| Formula | Space group | Theory | Remark | Energy of mixing from SrAuP and SrAuAs in the Cmc21 structure [meV/atom] |
|---|---|---|---|---|
| AsAu4P3Sr4 | Imm2 | HISS | doubtful: it includes the strain energy of another functional's geometry | 1.166 |